hybrid DFT (HSE06) gives HfMoZn4 [F-43m] a computed energy gap of 0.0 eV.

HLE17 predicts that LiTaIrAl [F-43m] has a computed energy gap of 0.3 eV.

MS-PBEl predicts that Zr3TiN2 [Amm2] has a computed energy gap of 0.0 eV.

GFN1-xTB (tight binding) gives lead diselenide (PbSe2) [I4/mcm] (remark: without LO-TO splitting) a highest-frequency Γ mode without LO–TO splitting of 300 cm-1.